First-principles data

boron nitride (F-43m), anti-phase boundary on the (110) plane, after in-plane rigid-body translation from the ideal structure, hole concentration 10×10²⁰ cm⁻³ by HSE06 on r2SCAN geometries (remark: not checked against measurements; the cell has little or no gap) → fault energy per unit area 5660 mJ/m²
AlSb (F-43m), antiphase boundary on (110), with 10×10²⁰ free electrons per cm³ by HSE06 on r2SCAN geometries (remark: not checked against measurements; the cell has little or no gap) → fault energy per unit area 400 mJ/m²
GaAs (F-43m), coherent twin boundary on (111), a rotation twin by HSE06 on r2SCAN geometries (remark: not checked against measurements) → fault energy per unit area 21.4 mJ/m²
beryllium telluride (F-43m), (111) coherent twin boundary, rotational twin by PBEsol on r2SCAN geometries (remark: not checked against measurements) → fault energy per unit area 5.0 mJ/m²
carborundum (F-43m), anti-phase boundary on the (112) plane, laterally translated relative to the ideal structure, mean value for the two inequivalent boundaries by LDA on r2SCAN geometries (remark: not checked against measurements; the two boundaries charge each other, so it depends on their spacing) → fault energy per unit area 2544 mJ/m²
indium monophosphide (F-43m), anti-phase boundary on the (110) plane, after in-plane rigid-body translation from the ideal structure, hole concentration 2×10²⁰ cm⁻³ by HSE06 on r2SCAN geometries (remark: not checked against measurements; the cell has little or no gap) → fault energy per unit area 430 mJ/m²
germanium (Fd-3m), intrinsic stacking fault (ISF) on (111), compressed by 3% perpendicular to the plane, with the work term for that constant stress included by LDA on r2SCAN geometries (remark: not checked against measurements) → fault energy per unit area 91.6 mJ/m²
aluminium arsenide (F-43m), anti-phase boundary on the (110) plane, after in-plane rigid-body translation from the ideal structure, hole concentration 10×10²⁰ cm⁻³ by HSE06 on r2SCAN geometries (remark: not checked against measurements; the cell has little or no gap) → fault energy per unit area 760 mJ/m²
zinc monoselenide (F-43m), (111) coherent twin boundary, rotation-type twin, biaxially compressed by 2% in the fault plane by PBEsol on r2SCAN geometries (remark: not checked against measurements) → fault energy per unit area 6.2 mJ/m²
the intrinsic stacking fault on (111) in a random diamond-cubic Ge0.917Sn0.083 alloy, without segregation by DFT (r2SCAN) (remark: this method missed its lab check) → stacking fault energy 72.9 mJ/m²
moly disilicide (I4/mmm), (110)-plane stacking fault, displacement 1/4[1-11], 3% out-of-plane tensile strain, constant-stress work term included by RPBE on r2SCAN geometries (remark: the same calculation in r2SCAN missed its lab check) → fault energy per unit area 362 mJ/m²
carbon (Fd-3m), (111) coherent twin boundary, ε_xx = ε_yy = +2%, with x and y in the plane by LDA on r2SCAN geometries (remark: not checked against measurements) → fault energy per unit area 169 mJ/m²
(111) planar fault of intrinsic type in a random face-centered cubic Al0.917Li0.083 alloy, segregation not included by DFT (r2SCAN) (remark: this method missed its lab check) → stacking fault energy 143 mJ/m²
elemental rhodium (Fm-3m), (111) lamella of four hexagonal-stacked layers, both interfaces combined by LDA on r2SCAN geometries (remark: not checked against measurements) → fault energy per unit area 488 mJ/m²
beryllium selenide (F-43m), 3-layer microtwin on (111), both interfaces combined by PBEsol on r2SCAN geometries (remark: not checked against measurements) → fault energy per unit area 21.6 mJ/m²
zinc monosulfide (F-43m), anti-phase boundary on the (110) plane, after in-plane rigid-body translation from the ideal structure, hole concentration 10×10²⁰ cm⁻³ by LDA on r2SCAN geometries (remark: not checked against measurements) → fault energy per unit area 2077 mJ/m²
indium mononitride (P6_3mc), IDB* inversion domain boundary on (10-10), compressed by 3% perpendicular to the plane, with the work term for that constant stress included by LDA on r2SCAN geometries (remark: not checked against measurements) → fault energy per unit area 269 mJ/m²
boron monoarsenide (F-43m), anti-phase boundary on the (110) plane, translated parallel to the fault from the ideal position, 10×10²⁰ conduction electrons per cm³ by DFT (r2SCAN) (remark: not checked against measurements) → fault energy per unit area 237 mJ/m²
(111) planar fault of intrinsic type in a random face-centered cubic Al0.667Zn0.333 alloy, segregation not included by RPBE on r2SCAN geometries (remark: the same calculation in r2SCAN missed its lab check) → stacking fault energy 148 mJ/m²
gallium mononitride (F-43m), intrinsic stacking fault (ISF) on (111) by DFT (r2SCAN) → fault energy per unit area -52.0 mJ/m², unrelaxed fault energy -51.6 mJ/m²
elemental magnesium (P6_3/mmc), T2 (I3) stacking fault on (0001) by RPBE on r2SCAN geometries (remark: not checked against measurements) → fault energy per unit area 38.3 mJ/m²
(111) planar fault of intrinsic type in a random face-centered cubic Al0.833Mg0.167 alloy, segregation not included by PBEsol on r2SCAN geometries (remark: the same calculation in r2SCAN missed its lab check) → stacking fault energy 99.9 mJ/m²
slip-type basal fault I2 on (0001) in a random hcp Ti0.5Zr0.5 alloy, segregation not included by PBEsol on r2SCAN geometries (remark: the same calculation in r2SCAN missed its lab check) → stacking fault energy 193 mJ/m²
aluminium nitride (F-43m), intrinsic stacking fault (ISF) on (111) by HSE06 on r2SCAN geometries → fault energy per unit area -181 mJ/m²
zinc monoxide (P6_3mc), intrinsic I_1 fault on the (0001) plane, hole concentration 2×10²⁰ cm⁻³ by HSE06 on r2SCAN geometries (remark: not checked against measurements) → fault energy per unit area 40.9 mJ/m²
indium monoarsenide (F-43m), extrinsic stacking fault (ESF) on (111) by PBEsol on r2SCAN geometries (remark: not checked against measurements) → fault energy per unit area 31.2 mJ/m²
Hf (P63/mmc), I1 stacking fault on (0001), under 2% compressive biaxial strain in the plane by LDA on r2SCAN geometries (remark: not checked against measurements) → fault energy per unit area 198 mJ/m²
(111) planar fault of intrinsic type in a random face-centered cubic Cu0.917Ni0.083 alloy, segregation not included by DFT (r2SCAN) (remark: this method missed its lab check) → stacking fault energy 65.4 mJ/m²
osmium (P6_3/mmc), (0001) intrinsic stacking fault with ...ABABCACA... stacking, compressed by 3% perpendicular to the plane, with the work term for that constant stress included by LDA on r2SCAN geometries (remark: not checked against measurements) → fault energy per unit area 1013 mJ/m²
gallium(III) antimonide (F-43m), anti-phase boundary on the (110) plane, hole concentration 2×10²⁰ cm⁻³ by PBEsol on r2SCAN geometries (remark: not checked against measurements) → fault energy per unit area 165 mJ/m²
aluminium (Fm-3m), 3-layer microtwin on (111), both interfaces combined by PBEsol on r2SCAN geometries (remark: not checked against measurements) → fault energy per unit area 111 mJ/m²
ZrC (Fm-3m), coherent twin boundary through the cations on (111) by DFT (r2SCAN) (remark: not checked against measurements) → fault energy per unit area 778 mJ/m²